NiBiO4 (I41md), (110) surface, 9.5 Å film by PBEsol -> density of states within about 0.2 eV of the Fermi energy 0.270 states/eV per atom, spin polarisation near the Fermi level -34.41 %, maximum atom-resolved spin moment 0.642 μ_B
CrIr2 (Cmcm), (001) facet, 10.6 Å thick film by SCAN+rVV10 -> density of states within about 0.2 eV of the Fermi energy 0.997 states/eV per atom
Co2Pt2NiAl (C2/m), (010) facet, 5.5 Å thick film by PBEsol -> density of states within about 0.2 eV of the Fermi energy 1.159 states/eV per atom, spin polarisation near the Fermi level -60.96 %, maximum atom-resolved spin moment 1.788 μ_B
TaNbGe (Pnma), (001) facet, 16.9 Å thick film by r²SCAN+SOC -> density of states within about 0.2 eV of the Fermi energy 0.470 states/eV per atom
Ta2VMo3 (P4/mmm), (101) facet, 11.9 Å thick film by HSE06 -> density of states within about 0.2 eV of the Fermi energy 0.703 states/eV per atom
Y2Ag2Sn (P4/mbm) by HSE06 -> density of states within about 0.2 eV of the Fermi energy 0.453 states/eV per atom
Y2RuIn3 (P63/mmc), (10-10) facet, 15.0 Å thick film by r²SCAN+SOC -> density of states within about 0.2 eV of the Fermi energy 0.641 states/eV per atom
Mg4PdAu2, slab cut parallel to the (0001) plane, approximately 15 Å thick, indexed in the ordered unit cell, with Cd on the outermost Mg sites by LDA -> density of states within about 0.2 eV of the Fermi energy 0.325 states/eV per atom
Pt3Ni4 (Immm), (010) facet, 5.4 Å thick film by PBEsol -> density of states within about 0.2 eV of the Fermi energy 1.490 states/eV per atom, spin polarisation near the Fermi level -55.51 %, maximum atom-resolved spin moment 0.878 μ_B
Sc3PdO (I4/mcm) by r2SCAN -> density of states within about 0.2 eV of the Fermi energy 0.828 states/eV per atom
V2NAs (P63/mmc) by LDA -> density of states within about 0.2 eV of the Fermi energy 0.786 states/eV per atom
ZrAg5 (C2/m) by r2SCAN -> density of states within about 0.2 eV of the Fermi energy 0.454 states/eV per atom
Mg3Pd2Ag3 (P-62m), (10-10) facet, 6.3 Å thick film by r2SCAN (remark: doubtful) -> density of states within about 0.2 eV of the Fermi energy 0.317 states/eV per atom
ScPd5Ag2 (I4/mmm) by HSE06 (remark: doubtful) -> density of states within about 0.2 eV of the Fermi energy 0.247 states/eV per atom
AgSnBi (R-3m) by r²SCAN+SOC -> density of states within about 0.2 eV of the Fermi energy 0.305 states/eV per atom
Zr2NbPd (P4/mmm) by r2SCAN -> density of states within about 0.2 eV of the Fermi energy 0.775 states/eV per atom, Fermi-surface average of v_F 3.897 10⁵ m/s
La3Cu2Zn (P4/mmm), (110) facet, 10.3 Å thick film by r2SCAN -> density of states within about 0.2 eV of the Fermi energy 0.964 states/eV per atom
Ba2Rh (P-3m1), (11-20) facet, 11.1 Å thick film by PBEsol -> density of states within about 0.2 eV of the Fermi energy 0.931 states/eV per atom
Sc4PtNi3 (R-3m) by HSE06 -> density of states within about 0.2 eV of the Fermi energy 0.526 states/eV per atom
Zr3SnN (Cmcm), (100) facet, 6.9 Å thick film by r²SCAN+rVV10 -> density of states within about 0.2 eV of the Fermi energy 0.707 states/eV per atom
InAuNiSn (C2/m) by HSE06 -> density of states within about 0.2 eV of the Fermi energy 0.376 states/eV per atom
Y3ZnAl2 (P-3m1), (10-10) facet, 4.4 Å thick film by rSCAN -> density of states within about 0.2 eV of the Fermi energy 0.805 states/eV per atom
Zr6NbRh5 (Immm), (001) facet, 13.7 Å thick film by r²SCAN+SOC -> density of states within about 0.2 eV of the Fermi energy 0.710 states/eV per atom
TiCrIrZn (F-43m) by r2SCAN -> density of states within about 0.2 eV of the Fermi energy 0.080 states/eV per atom, spin polarisation near the Fermi level 65.50 %, isotropic shear modulus μ (Hill approximation) 95.10 GPa, E_VRH 243.5 GPa, elastic constant C11 260.8 GPa, elastic constant C12 146.8 GPa
Nb2WS6 (C2/m) by r²SCAN+rVV10+SOC (remark: doubtful) -> density of states within about 0.2 eV of the Fermi energy 0.293 states/eV per atom
MoRu2, (0001) film, about 13 Å thick, with Ni for the outermost Ru by PBEsol+SOC -> density of states within about 0.2 eV of the Fermi energy 0.888 states/eV per atom
TaWCr2 (Fm-3m), (110) facet, 8.6 Å thick film by LDA (VWN) -> density of states within about 0.2 eV of the Fermi energy 1.004 states/eV per atom
Co2NiCu3 (P3m1), (11-20) facet, 7.4 Å thick film by r2SCAN -> density of states within about 0.2 eV of the Fermi energy 0.598 states/eV per atom, spin polarisation near the Fermi level -44.94 %, maximum atom-resolved spin moment 2.132 μ_B
Ta3WMn2, slab cut parallel to the (101) plane, thickness ≈ 12 Å, indexed as {310} in the underlying cubic cell by HSE06 -> density of states within about 0.2 eV of the Fermi energy 0.381 states/eV per atom, spin polarisation near the Fermi level 18.32 %, maximum atom-resolved spin moment 4.107 μ_B
DyAl (Pm-3m) by r2SCAN -> density of states within about 0.2 eV of the Fermi energy 4.365 states/eV per atom, Fermi-surface average of v_F 0.752 10⁵ m/s, spin polarisation near the Fermi level -92.03 %, maximum atom-resolved spin moment 4.708 μ_B
NiAlP (F-43m), (110) surface, 3.8 Å film by r2SCAN -> density of states within about 0.2 eV of the Fermi energy 0.284 states/eV per atom
Ir4Pt5 (I4/mmm), (100) facet, 12.4 Å thick film by PBEsol -> density of states within about 0.2 eV of the Fermi energy 1.610 states/eV per atom